Computed values

| crystal | space group | theory | result |
|---|---|---|---|
| triclinic C4H10Sb | No. 2 | r2SCAN+rVV10 | energy separation between the two highest valence bands 0.05 eV |
| monoclinic CsRb2AsF6 | No. 14 | DFT-r2SCAN | As–F nearest-neighbor distance 2.06 angstrom; Rb–F nearest-neighbor distance 2.78 angstrom; Cs–F nearest-neighbor distance 2.85 angstrom |
| rhombohedral KNa2UF6 | No. 146 | r2SCAN+U | mean atomic volume 16 Å3/atom |
| monoclinic Pb2WO5 | No. 12 | DFT-r2SCAN | elastic tensor component C11 73.0 GPa; elastic tensor component C12 32.7 GPa; elastic tensor component C13 13.2 GPa; elastic tensor component C22 79.7 GPa; elastic tensor component C23 10.4 GPa; elastic tensor component C33 63.0 GPa |